{"compound": "amorphous Al2O3 surface bearing 7.2 OH groups per nm²", "system": "reaction [C5H7O2]* + Ru(EtCp)2 → EtCp* + [C5H7O2]Ru(EtCp)* (Ru(EtCp)2 = bis(ethylcyclopentadienyl)ruthenium) at a full inhibitor layer of acetylacetone (enol) (bound by Hacac + OH* → C5H7O2* + H2O; 3.6 per nm²), 1.11 nm² periodic slab model", "method": "rev-vdW-DF2//r²SCAN+rVV10", "remark": "not checked against measurements; a surface atom is drawn up, over an unknown barrier; from a constrained structure, not a true saddle; one patch of a glass that a learned potential made; the slab has a lower form", "transition-state energy (relative to the separated reactants) [eV]": 3.46}